DFT results

Li3Ba2NbP4 (lithium barium niobium phosphide) in P-3m1; HSE06; volume per atom: 24 A^3/atom